{"compound": "amorphous SiO2/HfO2 gate stack with 50% C–50% Cs oxide dipole layer", "method": "r²SCAN", "remark": "a learned potential made the glass", "threshold shift [V]": -1.36, "added thickness [Å]": 3.70, "energy per cation from its crystalline oxide [eV]": -1.33}
{"compound": "amorphous SiO2/HfO2 with an oxide layer of 75% Na and 25% Ta", "method": "r²SCAN", "remark": "a learned potential made the glass", "threshold shift [V]": -1.33, "added thickness [Å]": 1.99, "energy per cation from its crystalline oxide [eV]": -0.975}
{"compound": "amorphous SiO2/HfO2 gate stack with 75% Ti–25% Li oxide dipole layer", "method": "r²SCAN", "remark": "a learned potential made the glass", "threshold shift [V]": -0.454, "added thickness [Å]": 2.07, "energy per cation from its crystalline oxide [eV]": -0.044}
{"compound": "amorphous SiO2/HfO2 gate stack with 75% Ge–25% Nb oxide dipole layer", "method": "r²SCAN", "remark": "a learned potential made the glass", "threshold shift [V]": -0.084, "added thickness [Å]": 2.88, "energy per cation from its crystalline oxide [eV]": 0.267}